DFT results

orthorhombic Bi1 Sc1 Te3 (Pnma, #62) by r2SCAN+rVV10 → mean atomic volume 32.9 Å³/atom
monoclinic Cd1 Se2 Te1 Zn2 (Cc, #9) by r2SCAN+rVV10 → mean atomic volume 26.1 Å³/atom